cubic Ru₆Nb₂B (111) [Fm3̄m, No. 225], thickness t = 4.5 Å | DFT-HSE06 | DOS within ~0.2 eV of E_F: 0.930 states/eV per atom
CdHg2ZnS4 [P3m1], (11-20) surface, 8.1 Å film | HSEsol | valence band maximum below the vacuum level: 6.4 eV
orthorhombic SrO₃ (100) [Aea2, No. 41], thickness t = 17.6 Å | r2SCAN+D3(BJ) | valence band maximum below the vacuum level: 4.3 eV
Zn4Al3InN4O4 [P1] | DFT-HSE06 | theoretical energy band gap: 2.9 eV
tetragonal VLaO₄ (001) [I4₁/a, No. 88], thickness t = 14.8 Å | WC | electron affinity: 3.6 eV
hexagonal Al₃PdMg₃Ge₂ [P6̄2m, No. 189] | DFT-PBEsol | K_0: 81 GPa
PtNi5Al6 [Cmmm] | PET-OMat-S (machine-learned potential) | ΔH_f: -0.7 eV/atom
monoclinic ZrO2 [P21/c], Cd substituting for Zr, 1 in 8 | mBEEF | total spin magnetic moment of the cell: 2 μB | largest atomic spin magnetic moment: 0.491 μB
rhombohedral AlZn₂AgSc₄ [R3̄m, No. 166] | DFT-HSE06 (remark: doubtful: it includes the strain energy of another functional's geometry) | ΔH_f: -0.4 eV/atom
rhombohedral Hg₂NaRbBr₆ [R3̄, No. 148] | HSE12s+SOC (remark: doubtful) | direction-averaged hole mass m_h (harmonic mean): 1.352 m0
BaSrSi [F-43m], neutral Sr vacancy, 24-atom cell, from the pure elements | MACE-MPA-0 (machine-learned potential) | E_form: 1.7 eV
Sc2MnPd9 [P4/mmm] | WC | DOS within ~0.4 eV of E_F: 0.745 states/eV per atom | electron spin polarization in an energy window around E_F: 3.37 % | largest atomic spin magnetic moment: 4.098 μB
TlO4Br [Pnma], (001) surface, 3.8 Å film | DFT-r2SCAN | average nearest-neighbor distance: 1.839 Å | geometric slab thickness excluding atomic radii: 2.776 Å | closest atom–atom distance: 1.623 Å
tetragonal ZnCN₂ [I4̄2d, No. 122] | PET-OMAD-S (machine-learned potential) | ΔH_f: -0.1 eV/atom
orthorhombic VCs₃O₂S₂ (100) [Imm2, No. 44], thickness t = 6.5 Å | HISS (remark: doubtful: it includes the strain energy of another functional's geometry) | specific surface energy: 0.1 J/m2
orthorhombic Ti₅Ge₂Si [Fmmm, No. 69], neutral antisite Ge on the Ti sublattice (GeTi) (14-fold site), calculated in a cell of 32 atoms | DFT-r2SCAN | average nearest-neighbor outward relaxation at the defect site: 0.029 Å | maximum atomic displacement in the host lattice: 0.196 Å
hexagonal PdLaMg (101̄0) [P6̄2m, No. 189], thickness t = 6.6 Å | HISS | theoretical energy band gap: 0.0 eV
tetragonal Cu₅Au₄ [I4/mmm, No. 139], substitutional Pt impurity at the Cu site (PtCu) (next to 6 Au and 6 Cu), substituted fraction x = 1/15 | WC (remark: doubtful: it includes the strain energy of another functional's geometry) | substitution energy: -0.1 eV
Na3InP2O8 [C2/m], neutral Na vacancy (6-fold site), 42-atom cell, from the pure elements | DFT (LDA) (remark: doubtful: it includes the strain energy of another functional's geometry) | E_form: 5.0 eV
monoclinic ZrAg₂Sr₂S₅ [C2/m, No. 12], neutral Ag vacancy (VAg), supercell size: 30 atoms, reference: pure elements | DFT (LDA) (remark: doubtful: it includes the strain energy of another functional's geometry) | E_form: 0.9 eV
Mn4Co3Ni [I4/mmm], (100) surface, 10.0 Å film | DFT-PBEsol | total magnetic moment per atom: 2.0 μ_B/atom
GaB4P5 [Imm2], neutral P vacancy (next to 2 B and 2 Ga), 30-atom cell, from the pure elements | DFT-HSE06 (remark: doubtful: it includes the strain energy of another functional's geometry) | E_form: 2.3 eV
monoclinic In₂Ni₂Sr (110) [C2/m, No. 12], thickness t = 11.4 Å | PBEsol+DMFT | theoretical energy band gap: 0.0 eV
monoclinic Al₃Ga₂In₃P₈ [Pm, No. 6], neutral antisite P on the Ga sublattice (PGa) (site 1 of 2), calculated in a cell of 32 atoms | DFT-r2SCAN | theoretical ε(lowest unoccupied) − ε(highest occupied): 0.000 eV